First-principles data

| crystal | case | method | remark | result |
|---|---|---|---|---|
| manganese–barium neutral-atom pair in isolation | ΔE = E_pair − ΣE_atom, lowest electronic state identified | scalar-relativistic ωB97M-V | not checked against measurements | interaction energy (0.3 Å apart) 8592.2 eV; interaction energy (0.35 Å apart) 5802.8 eV; interaction energy (0.4 Å apart) 4074.5 eV; interaction energy (0.45 Å apart) 2912.2 eV; interaction energy (0.5 Å apart) 2081.3 eV; interaction energy (0.6 Å apart) 1121.5 eV |
| neon–thallium neutral-atom pair in isolation | ΔE = E_pair − ΣE_atom, lowest electronic state identified | scalar-relativistic r²SCAN | not checked against measurements; lacks spin-orbit coupling, which matters here | interaction energy (1.5 Å apart) 12.38 eV; interaction energy (1.6 Å apart) 8.198 eV; interaction energy (1.8 Å apart) 3.663 eV; interaction energy (2 Å apart) 1.654 eV; interaction energy (2.2 Å apart) 0.737 eV; interaction energy (2.4 Å apart) 0.314 eV |
| xenon–iridium neutral-atom pair in isolation | ΔE = E_pair − ΣE_atom, lowest electronic state identified | scalar-relativistic Hartree-Fock | not checked against measurements | interaction energy (0.9 Å apart) 538.5 eV; interaction energy (1 Å apart) 345.2 eV; interaction energy (1.1 Å apart) 222.5 eV |
| an isolated pair of neutral He and Re atoms | lowest electronic state found, relative to the separate atoms | scalar-relativistic Hartree-Fock | not checked against measurements | interaction energy (0.1 Å apart) 9246.0 eV; interaction energy (0.125 Å apart) 6319.4 eV; interaction energy (0.15 Å apart) 4514.6 eV; interaction energy (0.2 Å apart) 2501.1 eV; interaction energy (0.25 Å apart) 1518.4 eV; interaction energy (0.3 Å apart) 993.3 eV |
| sulfur–selenium neutral-atom pair in isolation | ΔE = E_pair − ΣE_atom, lowest electronic state identified | scalar-relativistic ωB97M-V | not checked against measurements | interaction energy (0.5 Å apart) 1089.0 eV; interaction energy (0.6 Å apart) 601.9 eV; interaction energy (0.7 Å apart) 353.6 eV; interaction energy (0.8 Å apart) 222.2 eV; interaction energy (0.9 Å apart) 145.5 eV; interaction energy (1 Å apart) 96.12 eV |
| rubidium–barium neutral-atom pair in isolation | ΔE = E_pair − ΣE_atom, lowest electronic state identified | scalar-relativistic Hartree-Fock | not checked against measurements | interaction energy (2.4 Å apart) 5.099 eV; interaction energy (2.6 Å apart) 3.305 eV; interaction energy (2.8 Å apart) 2.243 eV; interaction energy (3 Å apart) 1.582 eV; interaction energy (3.25 Å apart) 1.055 eV; interaction energy (3.5 Å apart) 0.715 eV |
| argon–iron neutral-atom pair in isolation | ΔE = E_pair − ΣE_atom, lowest electronic state identified | scalar-relativistic ωB97M-V | not checked against measurements | interaction energy (3 Å apart) 0.151 eV |
| ruthenium–lutetium neutral-atom pair in isolation | ΔE = E_pair − ΣE_atom, lowest electronic state identified | scalar-relativistic PBE0 | not checked against measurements | interaction energy (1.4 Å apart) 23.39 eV; interaction energy (1.5 Å apart) 12.04 eV; interaction energy (1.6 Å apart) 5.238 eV; interaction energy (1.8 Å apart) -0.790 eV; interaction energy (2 Å apart) -3.000 eV |
| helium–silver neutral-atom pair in isolation | ΔE = E_pair − ΣE_atom, lowest electronic state identified | scalar-relativistic MP2 | not checked against measurements | interaction energy (2.2 Å apart) 0.315 eV; interaction energy (2.4 Å apart) 0.190 eV; interaction energy (2.6 Å apart) 0.111 eV; interaction energy (2.8 Å apart) 0.063 eV |
| zinc–indium neutral-atom pair in isolation | ΔE = E_pair − ΣE_atom, lowest electronic state identified | scalar-relativistic PBE0 | not checked against measurements | interaction energy (0.7 Å apart) 679.3 eV; interaction energy (0.8 Å apart) 418.6 eV; interaction energy (0.9 Å apart) 265.6 eV; interaction energy (1 Å apart) 168.9 eV; interaction energy (1.1 Å apart) 105.8 eV; interaction energy (1.2 Å apart) 67.04 eV |
| an isolated pair of neutral Tc and Os atoms | lowest electronic state found, relative to the separate atoms | scalar-relativistic r²SCAN | not checked against measurements; r2SCAN's free Tc atom has a configuration that isn't the lowest in CCSD(T); lacks spin-orbit coupling, which matters here | interaction energy (1.1 Å apart) 136.3 eV; interaction energy (1.2 Å apart) 80.10 eV; interaction energy (1.3 Å apart) 45.64 eV; interaction energy (1.4 Å apart) 24.57 eV; interaction energy (1.5 Å apart) 11.84 eV; interaction energy (1.6 Å apart) 4.317 eV |
| an isolated pair of neutral Mg and Cr atoms | lowest electronic state found, relative to the separate atoms | scalar-relativistic CCSD(T) | not checked against measurements | interaction energy (0.45 Å apart) 830.3 eV; interaction energy (0.5 Å apart) 607.1 eV; interaction energy (0.6 Å apart) 352.4 eV; interaction energy (0.7 Å apart) 224.1 eV; interaction energy (0.8 Å apart) 149.2 eV; interaction energy (0.9 Å apart) 98.81 eV |
| zirconium–lanthanum neutral-atom pair in isolation | ΔE = E_pair − ΣE_atom, lowest electronic state identified | scalar-relativistic CCSD(T) | not checked against measurements | interaction energy (1.4 Å apart) 52.75 eV; interaction energy (1.5 Å apart) 34.26 eV; interaction energy (1.6 Å apart) 21.80 eV; interaction energy (1.8 Å apart) 7.350 eV; interaction energy (2 Å apart) 0.932 eV; interaction energy (2.2 Å apart) -1.501 eV |
| an isolated pair of neutral Ne and Ca atoms | lowest electronic state found, relative to the separate atoms | scalar-relativistic r²SCAN | not checked against measurements | interaction energy (1.5 Å apart) 6.672 eV; interaction energy (1.6 Å apart) 4.330 eV; interaction energy (1.8 Å apart) 1.848 eV; interaction energy (2 Å apart) 0.851 eV; interaction energy (2.2 Å apart) 0.458 eV; interaction energy (2.4 Å apart) 0.293 eV |
| scandium–palladium neutral-atom pair in isolation | ΔE = E_pair − ΣE_atom, lowest electronic state identified | scalar-relativistic ωB97M-V | not checked against measurements | interaction energy (0.6 Å apart) 955.0 eV; interaction energy (0.7 Å apart) 540.7 eV; interaction energy (0.8 Å apart) 310.6 eV; interaction energy (0.9 Å apart) 184.7 eV; interaction energy (1 Å apart) 113.0 eV; interaction energy (1.1 Å apart) 69.93 eV |
| an isolated pair of neutral Sc atoms | lowest electronic state found, relative to the separate atoms | scalar-relativistic LDA | not checked against measurements | interaction energy (0.5 Å apart) 896.4 eV; interaction energy (0.6 Å apart) 528.8 eV; interaction energy (0.7 Å apart) 312.3 eV; interaction energy (0.8 Å apart) 183.0 eV; interaction energy (0.9 Å apart) 113.9 eV; interaction energy (1 Å apart) 74.54 eV |